Calculated properties

amorphous GaZnO_x (Ga/Zn = 1/1), O atom (bonded to 1 Ga and 2 Zn; 2.77 Å from the defect) at an O vacancy (charge +2; the missing O was bonded to 2 Ga and 2 Zn; nearest metals Ga at 1.8 Å, Ga at 2.4 Å, Zn at 2.5 Å, Zn at 2.8 Å and Zn at 2.8 Å) by r2SCAN (remark: such values missed their lab check; a learned potential made the glass; includes a lasting rearrangement of the glass) → ¹⁷O quadrupole coupling constant (C_Q) 5.23 MHz, asymmetry ηQ of the quadrupole coupling tensor 0.65
SnHBr + H⁻ channel of DEA to gaseous SnH2Br by r2SCAN-D4//ωB97X-D3(BJ) (remark: not checked against measurements) → thermodynamic energy threshold E_thr at 0 K 1.01 eV
gaseous MoOI3, 10 Pa in N2 diluent (100 Pa) by unimolecular rate theory on ωB97M-V//PBE0-D3(BJ) (remark: this method missed its lab check on main-group rates; unsure, as CCSD(T) disagrees) → common logarithm of the upper bound to the total one-step unimolecular thermal decomposition rate in s⁻¹ at 100 °C -9.7, common logarithm of the upper bound to the total one-step unimolecular thermal decomposition rate in s⁻¹ at 200 °C -5.0, common logarithm of the upper bound to the total one-step unimolecular thermal decomposition rate in s⁻¹ at 300 °C -2.1, common logarithm of the upper bound to the total one-step unimolecular thermal decomposition rate in s⁻¹ at 400 °C -0.1, conservative (lower-bound) decomposition temperature, total one-step unimolecular rate of 0.01 s⁻¹ 305 °C
gas-phase reaction SiH3Cl + H2O → SiH3(OH) + HCl by transition-state theory on CCSD(T)//PBE0-D3(BJ) (remark: not checked against measurements; the barrier from the reactants' complex may be much higher) → log10 of the pseudo-first-order rate constant in s⁻¹ at 100 Pa of co-reactant and 200 °C -7.1, log10 of the pseudo-first-order rate constant in s⁻¹ at 100 Pa of co-reactant and 300 °C -5.3, log10 of the pseudo-first-order rate constant in s⁻¹ at 100 Pa of co-reactant and 400 °C -4.0
a free-standing (110) film of 8 cation layers cut from polar orthorhombic (Pca21) HfO2, polar axis c, with 5 H2O taken up on each face per 36 Å² cell by one-shot HSE06 on r2SCAN+rVV10 orbitals and geometries (remark: not checked against measurements) → total energy referenced to the bulk monoclinic (P21/c) crystal and isolated H2O molecules at T = 0 K -120.8 meV per cation, bulk energy difference ΔE, parent phase minus monoclinic (P21/c) phase 71.9 meV per cation
gas-phase dissociation AlMe2(SiH3)⁺ → AlMe(SiH3) + CH3⁺ by ωB97M-V//ωB97X-D3(BJ) (remark: not checked against measurements) → dissociation energy (T = 0 K) 4.91 eV
monoclinic (P21/c) ZrO2 with Y on 9.38% of the cation sites and V on 9.38% of the cation sites, stress-free, one quasi-random Zr26Y3V3O64 cell by r2SCAN+rVV10 → lattice parameter β of the monoclinic cell 98.2 °, V per cation 35.31 Å3
the reaction CHNC* → CH* + CN* on Mo(111) by optB88-vdW//rev-vdW-DF2 (remark: not checked against measurements) → reaction energy with each species adsorbed separately -0.92 eV
hydrogen-terminated silicon (110) surface with one H atom on each topmost Si, butanethiol adsorbed, supercell area of 1.25 nm² by HSE06-D3(BJ)//r2SCAN+rVV10 (remark: not checked against measurements) → adsorption energy for molecular (undissociated) adsorption, negative if favourable -0.47 eV
α-cristobalite SiO2(101) with 4.9 single silanols per nm², etch step (*O)2HfF2 + HF(g) → (*O)HfF3 + *OH (HF breaking the Hf-O back bond; once the site has reacted with 1 HF; Hf in place of the reacting Si atom; the site also has a dative bond to *OH), 1.63 nm² cell by HSE06-D3(BJ)//r2SCAN+rVV10 → theoretical gap between the highest occupied and lowest unoccupied levels of the thin slab before reaction, including surface states 7.62 eV, highest occupied level of the slab relative to the vacuum level before reaction -9.23 eV, slab conduction band minimum (CBM) including surface states, relative to vacuum, before reaction -1.62 eV, theoretical gap between the highest occupied and lowest unoccupied levels of the thin slab with adsorbed products, including surface states 7.57 eV
bare β-Si3N4(0001), C atom (in C2H3O; bonded to O and C, and to N of the surface) of reacted acetic acid (split into C2H3O (on N and Si) and OH (on Si)), coverage 0.67 per nm² by r2SCAN ΔSCF on r2SCAN+rVV10 geometries (remark: its lab check passed, but had no case like this; the surface is metastable, as it has a lower form; other products may be lower; less sure, as electrons probably drifted into a level that the hole pulls down) → C 1s core-level binding energy (CLBE, from the surface's pre-adsorption vacuum level, aligned to one measured peak) 293.94 eV
wurtzite ZnO containing 16.7 at.% magnesium relative to total cations, (0001)-oriented film at -1% biaxial strain, single Zn40Mg8O48 special quasirandom structure, monodomain by r2SCAN+rVV10 → clamped-ion piezoelectric coefficient e33 -0.62 C/m2, e33 − e33^(0), with e33^(0) the clamped-ion term 1.85 C/m2, clamped-ion C33 320 GPa
an O vacancy with added Cl near the interface of amorphous Al2O3 on amorphous InGaZnO4, 2.4 Å into the amorphous InGaZnO4 from interface 1 by r2SCAN (remark: one site in one model; a nearby site is lower; a lower state of another sort isn't counted; a lower structure may be missing; not checked against measurements) → reaction energy of passivation with Cl2 as the atomic reservoir, EF at midgap of amorphous InGaZnO4 (negative if exothermic) -1.51 eV, E_reaction (passivation by HCl, −1/2 H2) at EF = E_midgap of a-InGaZnO4, negative for exothermic -0.54 eV
adsorbed CHC(O)O on Ru(10-11) by rev-vdW-DF2 (remark: this method missed its lab check) → E_form (ref. CH4(g), H2O(g), H2(g)) 2.08 eV
gaseous NH, name: imidogen by CCSD(T)//ωB97X-D3(BJ) (remark: not checked against measurements; spin-contaminated) → vertical ionization potential 13.52 eV
diamond-cubic Ge, Ti_Ge, minimum-energy configuration at every charge state by HSE06 → (0/-) CTL above the VBM 0.36 eV, pressure coefficient of ε(0/-1) − EV 16 meV/GPa, pressure coefficient of EC − ε(0/-1) 35 meV/GPa [experiment: Ge (Fd-3m): defect level above the valence band 0.028 eV (for Ti, single acceptor, 0/-, substitutional, corrected for Poole-Frenkel effect, DLTS)]
low-density non-crystalline InGaZnO4 (mass density 4.75 g/cm³), O atom (bonded to 2 In and 1 Ga; 3.82 Å from the defect) at interstitial H (charge +1; as a hydroxyl; nearest metals In at 2.5 Å, In at 2.5 Å, Zn at 2.6 Å, In at 2.7 Å and In at 2.7 Å) by LAK on r2SCAN geometries (remark: such values missed their lab check; a learned potential made the glass) → ¹⁷O quadrupole coupling constant (C_Q) 4.24 MHz
the reaction Me-amd* → CH3NC(CH3)NCH2* + H* on Al/Ir-terminated IrAl(110), Me-amd: N,N'-dimethylacetamidinate by RPBE//rev-vdW-DF2 (remark: not checked against measurements) → reaction energy with each species adsorbed separately -0.24 eV
P + Ga system (two neutral atoms in free space), collision: head-on, energy: CM frame, electronic state: lowest found by scalar-relativistic Hartree-Fock (remark: not checked against measurements) → classical turning point at 1 eV 1.849 Å, classical turning point at 3 eV 1.722 Å, classical turning point at 10 eV 1.476 Å, classical turning point at 30 eV 1.208 Å, classical turning point at 100 eV 0.914 Å, classical turning point at 300 eV 0.696 Å
elementary step HCHO* + * → CH2* + O* on Ir(211) by harmonic transition-state theory on rev-vdW-DF2 (remark: this method missed its lab check on barriers) → log10 of the forward rate constant in s⁻¹ at 200 °C 3.4, log10 of the forward rate constant in s⁻¹ at 300 °C 5.1, log10 of the forward rate constant in s⁻¹ at 400 °C 6.4, log10 of the reverse reaction rate per site in s⁻¹ at unit coverages and 300 °C -1.2, reactive sticking coefficient at 300 °C (log10) 0.0
CH2NH2 adsorbed on Al/Co-terminated CoAl(110) by rev-vdW-DF2 → net charge of the adsorbed species by Bader analysis -0.53 e, work function change upon adsorption at one adsorbate per 0.91 nm² -0.95 eV, highest adsorbate normal-mode frequency (harmonic approximation) 3392 cm⁻¹
Si-O bond breaking by HCl(aq) in SiO2 modeled as a SiF3-OSi(OH)3 cluster, microsolvated by 3 additional H2O, c(preassociated etchant) = 1 mol/L, associative path by ωB97M-V/SMD//B3LYP-D4 (remark: this method missed its lab check) → contribution of the gas-phase electronic energy to Δ‡G at T = 25 °C -30.5 kJ mol⁻¹, continuum solvation contribution to the Gibbs energy of activation at 25 °C 36.0 kJ mol⁻¹, zero-point energy contribution to the Gibbs free energy of activation at 25 °C 9.8 kJ mol⁻¹, thermal enthalpy component of the free energy barrier at 25 °C 0.0 kJ mol⁻¹, entropic contribution (−TΔS‡) to the Gibbs free energy of activation at 25 °C 56.2 kJ mol⁻¹
gaseous AcOEt, name: ethyl acetate by ωB97X-D3(BJ) → minimum Hirshfeld group charge q(CH3) 0.03 e, highest net charge on an individual CH3 group from Hirshfeld population analysis 0.07 e, q_Hirshfeld(CH2 group) 0.11 e, min. signed Hirshfeld charge on one O atom -0.29 e, maximum Hirshfeld partial charge among the O atoms -0.13 e, Hirshfeld partial charge on the carbon bearing no hydrogen 0.20 e
amorphous InZnO_x (In/Zn = 2/1), O atom (bonded to 2 In and 2 Zn; 3.98 Å from the defect) at an O vacancy holding two H (charge +2; as one H on metal and a hydroxyl; the missing O was bonded to 2 In and 2 Zn; nearest metals In at 2.0 Å, Zn at 2.1 Å, In at 2.7 Å, Zn at 3.3 Å and Zn at 3.4 Å) by r2SCAN (remark: such values missed their lab check; a learned potential made the glass) → ¹⁷O quadrupole coupling constant (C_Q) 1.91 MHz, asymmetry ηQ of the quadrupole coupling tensor 0.79